| compound | method | remark | binding energy (positive if they attract) (between neutral defects) [eV] |
|---|---|---|---|
| V_S–Cl_S vacancy–substitution complex, coplanar, in isolated monolayer 2H-WS$_{2}$ | rev-vdW-DF2 | not checked against measurements | 0.51 |